Task: estimate the RPBE//rev-vdW-DF2 result for the reaction Ru(cymene)(tmm)* → Ru(cyclo[C(CH(CH3)2)CHCHC(CH2)CHCH])(tmm)* + H* on Ru(0001) (cymene: p-cymene, tmm: trimethylenemethane).
Answer: energy of the transition state relative to the gas-phase reactant 1.42 eV

Q: What does optB88-vdW//rev-vdW-DF2 give for N2H4* dissociation to NH2NH* + H* on Br/Mo(110) with 6.2 Br atoms/nm² (lateral cell area: 1.12 nm²) (remark: the same calculation in rev-vdW-DF2 missed its lab check on clean surfaces' barriers; any barrier to entering the layer is left out)?
A: The energy of the transition state relative to the gas-phase reactant is -0.74 eV.